DFT results

Calculations on Sb (antimony) (R-3m) with r²SCAN with spin-orbit coupling yield a k-space separation of the Weyl nodes closest to the Fermi level (r2SCAN) of 0.00 Å⁻¹.